Calculated properties

compound & symmetry & functional & bulk elastic modulus [GPa] \\
\hline
K2HfZrO6 & Cm & GGA-PBEsol & 107 \\
LaCuIn3 & Fmm2 & GGA-PBEsol & 72 \\
orthorhombic Pt4NiAl4Co & No. 38 & PET-OMat-S (machine-learned potential) & 180 \\
In2Al2PSbAs2 & Cmm2 & r²SCAN & 64 \\
tetragonal HfNiSi2 & No. 129 & GGA-PBEsol & 150 \\
Ni2AuAgSn4 & C2/m & MACE-MPA-0 (machine-learned potential) & 78 \\
monoclinic CsUO3Br & No. 11 & GGA-PBEsol & 24 \\
Rb2KAg3C6 & C2/m & MACE-MPA-0 (machine-learned potential) & 34 \\
rhombohedral PtNi3 & No. 166 & EAM (force field) & 211 \\
tetragonal AuAg2In & No. 119 & PET-OMat-S (machine-learned potential) & 86 \\
monoclinic Sc6As4TeS & No. 12 & r²SCAN & 88 \\
trigonal Co3Ag2Cu3 & No. 156 & EAM (force field) & 127 \\
orthorhombic Ba2PbSrO4 & No. 65 & GGA-PBEsol & 86 \\
monoclinic Sc2NO & No. 15 & SevenNet-l3i5 (machine-learned potential) & 185 \\
monoclinic ScInLa2Se6 & No. 6 & MACE-MPA-0 (machine-learned potential) & 37 \\
cubic BaSrZnSeO6 & No. 216 & BEEF-vdW & 114 \\